Computed values

At the HSE06+D3(BJ) level, WTiSe3Te [P3m1, No. 156] (-4.5% isotropic strain within the (0001) plane) shows a computed energy gap of 0.00 eV.
At the DFT (PBEsol) level, Al2B2P3As [P3m1, No. 156] (remark: doubtful: the gap is so narrow that the bands may be crossed or inverted) shows a computed E_g (direct) of 0.343 eV.